{"formula": "Ge(001) 2×1 surface without co-adsorbates", "case": "reaction CH3* → CH2* + H* (decomposition of an adsorbed fragment; the group's H moves to a surface Ge atom that is bonded to its site, and its C atom bonds to a surface Ge atom that is bonded to its site) at neighbouring atoms of two dimers in one row (Ge-CH3 and Ge-H), 2.56 nm² surface cell", "xc": "r²SCAN+rVV10", "H-Ge internuclear distance across the new bond in the optimized product structure [angstrom]": 1.55, "C-Ge internuclear distance across the new bond in the optimized product structure [angstrom]": 2.02}